crystal  symmetry  case  theory  remark  result
ordered Ba$_{1.5}$Sr$_{0.5}$Au$_{3}$  Amm2  -  PBEsol  -  mean density of states in a window of roughly ±0.4 eV centred on E$_{F}$ 0.483 states/eV per atom; energy of mixing ΔE$_{mix}$ (reference states: Ba$_{2}$Au$_{3}$ and Sr$_{2}$Au$_{3}$, both in space group Cmcm) 15.59 meV atom⁻¹
Au$_{3}$SnBi$_{3}$  -  thin film exposing the (10$\bar{1}$1) face, ~14 Å thick, indexed on the ordered crystal's axes, outermost Bi replaced by Sb  HSE06  -  calculated band gap E$_{g}$ 0.00 eV
ordered Mg$_{0.5}$Zn$_{0.5}$SnP$_{2}$O$_{8}$  C2/m  -  MACE-MPA-0 (machine-learned potential)  -  volume 12.2 Å^3/atom
HfPd$_{12}$In$_{3}$  P4/mmm  silver-for-palladium substitution (site 2 of 5), 1/24 substitution  HISS  -  mean density of states in a window of roughly ±0.4 eV centred on E$_{F}$ 0.247 states/eV per atom
TaCoCuAl  F$\bar{4}$3m  (110) facet, t$_{film}$ = 6.3 Å  HISS+SOC  -  WF 4.75 eV
V$_{2}$Pt$_{9}$Au  P4/mmm  neutral missing platinum atom (site 1 of 4), pure-element reservoirs, 24-atom supercell  PBEsol  -  E$_{form}$ 1.12 eV
VCdI4  -  neutral Cd vacancy in a sheet, 36-atom cell  r²SCAN  -  WF 5.61 eV
L12 Fe$_{3}$Pt  -  gold-for-platinum substitution, 1/8 substitution  PBEsol  -  ΔE$_{sub}$ 0.73 eV
Mn$_{8}$Ga$_{3}$Ge  Amm2  -  HSE06  doubtful: it includes the strain energy of another functional's geometry  energy of mixing ΔE$_{mix}$ (reference states: Mn$_{2}$Ge and Mn$_{2}$Ga, both in space group I4/mmm) -15.36 meV atom⁻¹
Al6PSb5  Pmm2  -  r²SCAN  -  a 4.287 Å; b 12.89 Å; c-axis lattice parameter 6.042 Å; crystal density 3.986 g/cm³; average nearest-neighbor distance 2.575 Å; mean Al–neighbor distance (4 nearest neighbors) 2.627 Å
Pt$_{2}$GaSi  P2$_{1}$/m  (001) facet, t$_{film}$ = 6.2 Å  PBEsol  -  surface formation energy 1.43 J/m²
Na$_{4}$SnSe$_{4}$  P$\bar{4}$2$_{1}$c  (001) facet, t$_{film}$ = 7.3 Å  PBEsol  -  valence band maximum below the vacuum level 5.66 eV
C54 TiSi$_{2}$  Fddd  (110) facet, t$_{film}$ = 6.2 Å  r²SCAN  -  average nearest-neighbor distance 2.388 Å; height difference between the highest and lowest nuclei in the film 5.535 Å; shortest interatomic distance 2.341 Å
Li$_{2}$TlAsI$_{6}$  R$\bar{3}$  (10$\bar{1}$0) facet, t$_{film}$ = 8.3 Å  HSE06  -  average nearest-neighbor distance 2.771 Å; height difference between the highest and lowest nuclei in the film 9.873 Å; shortest interatomic distance 2.595 Å
ZrTi$_{2}$PdNi$_{3}$P$_{4}$  Pm  -  HSE06  -  calculated band gap E$_{g}$ 0.00 eV
Pb$_{5}$SnS$_{6}$  P2/m  -  LAK  doubtful: it includes the strain energy of another functional's geometry  formation enthalpy -0.71 eV/atom
La$_{2}$ZnVO$_{6}$  R$\bar{3}$  (11$\bar{2}$0) facet, t$_{film}$ = 11.1 Å  r2SCAN+D3(BJ)  -  electron affinity χ 3.83 eV
tetragonal CuGe2PdSr  I-4m2  (100) slab, 4.3 Å thick film  r²SCAN  -  average nearest-neighbor distance 2.546 Å; height difference between the highest and lowest nuclei in the film 2.874 Å; shortest interatomic distance 2.453 Å
Sr$_{2}$NiO$_{3}$Cl  P4/nmm  (100) facet, t$_{film}$ = 9.5 Å  HISS  -  WF 5.33 eV
Zr$_{2}$IrP  P2$_{1}$/m  (001) facet, t$_{film}$ = 7.1 Å  BEEF-vdW  -  calculated band gap E$_{g}$ 0.00 eV
rutile IrO$_{2}$  -  (101) facet, t$_{film}$ = 7.7 Å  r²SCAN  -  average nearest-neighbor distance 1.929 Å; height difference between the highest and lowest nuclei in the film 6.634 Å; shortest interatomic distance 1.877 Å
TiNiZnIn  F$\bar{4}$3m  -  PET-OMat-S (machine-learned potential)  -  formation enthalpy -0.19 eV/atom
CaScSb  P4/nmm  neutral Sc vacancy, 24-atom cell, from the pure elements  r²SCAN  -  E$_{form}$ 1.09 eV
NbVF$_{6}$  Fm$\bar{3}$m  hafnium-for-niobium substitution, 1/4 substitution  r2SCAN+rVV10  not the ground state  ΔE$_{sub}$ -4.36 eV